Simulation summary

- GaAl4P5 in Imm2: r²SCAN Fröhlich polaron binding energy Ep (hole) 22 meV, electron polaron binding energy (Fröhlich model) 15 meV
- Ba2PdHfO6 in Fm-3m: r²SCAN Fröhlich polaron binding energy Ep (hole) 202 meV, electron polaron binding energy (Fröhlich model) 87 meV
- orthorhombic GeS: r²SCAN Fröhlich polaron binding energy Ep (hole) 29 meV, electron polaron binding energy (Fröhlich model) 19 meV
- Ga7AlP8 in F-43m: r²SCAN Fröhlich polaron binding energy Ep (hole) 12 meV, electron polaron binding energy (Fröhlich model) 10 meV
- Al5C3N in P6_3/mmc: r²SCAN Fröhlich polaron binding energy Ep (hole) 174 meV, electron polaron binding energy (Fröhlich model) 64 meV
- HgP2 in R3m: r²SCAN Fröhlich polaron binding energy Ep (hole) 1 meV, electron polaron binding energy (Fröhlich model) 0.3 meV
- Sc2TeSe2 in Immm: r²SCAN Fröhlich polaron binding energy Ep (hole) 19 meV, electron polaron binding energy (Fröhlich model) 27 meV
- monoclinic HfO2 in P21/c: r²SCAN Fröhlich polaron binding energy Ep (hole) 295 meV, electron polaron binding energy (Fröhlich model) 220 meV